## MnCuGa (Imma, orthorhombic)
r2SCAN meta-GGA results
B0: 112 GPa

## MnNi4Al3 (R-3m)
r2SCAN meta-GGA results
remark: the magnetic order is undecided
maximum atomic magnetic moment μ_max: 3.63 μB
saturation magnetisation μ_0M_s: 0.00 T
magnitude of the spin polarisation of the Fermi-level density of states: 0.00 %
energy change from FM to the most stable non-FM ordering: -4 meV per magnetic atom

## La₂Hf₂O₇ (Ama2, orthorhombic)
r2SCAN meta-GGA results
average volume per atom: 14.1 Å3/atom

## (102)-oriented Cu₃Al surface (Pmmn, orthorhombic)
r2SCAN meta-GGA results
specific surface energy: 1.62 J m-2